Formula  Space group  Case  Method  Remark  Result
MnCo₅Ga₂  #139  (100) surface, thickness t = 10.0 Å  HISS  -  density of states within about 0.2 eV of the Fermi level 0.215 states/eV per atom; spin polarisation near the Fermi level 15.49 %; largest spin moment on one atom 4.218 μB
TiCoAl  #63  (001) surface, thickness t = 10.0 Å  HSE12s  -  density of states within about 0.2 eV of the Fermi level 0.515 states/eV per atom
YNiSn  P-62m  (10-10) surface, 18.7 Å film  r2SCAN  -  density of states within about 0.2 eV of the Fermi level 0.533 states/eV per atom
La₂NiAl₄Ge₂  #139  -  LDA  -  density of states within about 0.2 eV of the Fermi level 0.555 states/eV per atom
Rh₂NiGa₃  #123  (110) surface, thickness t = 8.5 Å  SG4  -  density of states within about 0.2 eV of the Fermi level 0.422 states/eV per atom
KNi2Sb2P2  Immm  (100) surface, 12.6 Å film  PBEsol  -  density of states within about 0.2 eV of the Fermi level 0.530 states/eV per atom
Ti2Cu3Al  P63/mmc  (10-10) surface, 8.5 Å film  PBEsol  -  density of states within about 0.2 eV of the Fermi level 0.856 states/eV per atom; spin polarisation near the Fermi level 16.78 %; largest spin moment on one atom 1.006 μB
Ba₂N  #166  (112̄0) surface, thickness t = 7.9 Å  r2SCAN  -  density of states within about 0.2 eV of the Fermi level 0.396 states/eV per atom
Ba₃Mg₂  #123  (101) surface, thickness t = 12.6 Å  r2SCAN  -  density of states within about 0.2 eV of the Fermi level 1.163 states/eV per atom
BaVAs₂O₈  #12  (100) surface, thickness t = 12.3 Å  PBEsol  -  density of states within about 0.2 eV of the Fermi level 0.153 states/eV per atom; spin polarisation near the Fermi level -89.32 %; largest spin moment on one atom 0.157 μB
Co₃Si  #59  (100) surface, thickness t = 7.9 Å  WC  -  density of states within about 0.2 eV of the Fermi level 1.106 states/eV per atom; spin polarisation near the Fermi level -52.95 %; largest spin moment on one atom 1.321 μB
K2IrBr6  Fm-3m  (111) surface, 11.7 Å film  r2SCAN  -  density of states within about 0.2 eV of the Fermi level 0.993 states/eV per atom
ScRhCuAl  #216  (110) surface, thickness t = 8.7 Å  PBEsol  -  density of states within about 0.2 eV of the Fermi level 0.614 states/eV per atom
AuAsTe  #12  -  r2SCAN  -  density of states within about 0.2 eV of the Fermi level 0.250 states/eV per atom
TiNbRu2  P4/mmm  (110) surface, 8.6 Å film  HSE06  doubtful  density of states within about 0.2 eV of the Fermi level 0.510 states/eV per atom
Sc₂SnN  #194  -  LDA  -  density of states within about 0.2 eV of the Fermi level 0.311 states/eV per atom
Y₂RhGa₃  -  (101̄0)-cut slab, thickness t ≈ 14 Å (ordered-cell indices), Al substitution at the outermost Ga sites  PBEsol  -  density of states within about 0.2 eV of the Fermi level 0.509 states/eV per atom
Y2Hf2N3  C2/m  -  HSE06  -  density of states within about 0.2 eV of the Fermi level 0.246 states/eV per atom
NbWSnS₆  #8  -  r2SCAN+D3(BJ)-ATM  -  density of states within about 0.2 eV of the Fermi level 0.345 states/eV per atom
VTe₂  #160  freestanding sheet, 3L  LDA  -  density of states within about 0.2 eV of the Fermi level 0.596 states/eV per atom; spin polarisation near the Fermi level -10.93 %; largest spin moment on one atom 0.819 μB
Ca4Ag2Ga  R-3m  (0001) surface, 8.3 Å film  r2SCAN  -  density of states within about 0.2 eV of the Fermi level 0.622 states/eV per atom
Mg3Pd  P63/mmc  -  r2SCAN+SOC  -  density of states within about 0.2 eV of the Fermi level 0.432 states/eV per atom
Ga₄S₃Te₃  #8  freestanding sheet, 2L  mBEEF  -  density of states within about 0.2 eV of the Fermi level 0.136 states/eV per atom
Y₃ZnGa₂  #123  (110) surface, thickness t = 9.9 Å  HSE12s  -  density of states within about 0.2 eV of the Fermi level 0.555 states/eV per atom
TiPdIn  #194  -  r2SCAN+D3(BJ)  -  density of states within about 0.2 eV of the Fermi level 0.699 states/eV per atom
Mg₈Ga  #139  (001) surface, thickness t = 6.6 Å  WC  -  density of states within about 0.2 eV of the Fermi level 0.562 states/eV per atom
Sr₅MgIn₄  #123  (110) surface, thickness t = 5.7 Å  SCAN+rVV10  -  density of states within about 0.2 eV of the Fermi level 0.836 states/eV per atom
TiCrC  #160  (112̄0) surface, thickness t = 7.4 Å  HSE06  -  density of states within about 0.2 eV of the Fermi level 0.399 states/eV per atom
Hf₃C₂  #166  -  r2SCAN+SOC  -  density of states within about 0.2 eV of the Fermi level 0.483 states/eV per atom
Cu₂Al  #141  (001) surface, thickness t = 5.6 Å  r2SCAN+D3(BJ)-ATM  -  density of states within about 0.2 eV of the Fermi level 0.396 states/eV per atom
Hf₂Ga₂Al  #43  (100) surface, thickness t = 4.7 Å  r2SCAN  -  density of states within about 0.2 eV of the Fermi level 0.640 states/eV per atom
WNi₂  #191  (101̄0) surface, thickness t = 3.5 Å  LDA  -  density of states within about 0.2 eV of the Fermi level 1.590 states/eV per atom; spin polarisation near the Fermi level -20.37 %; largest spin moment on one atom 0.534 μB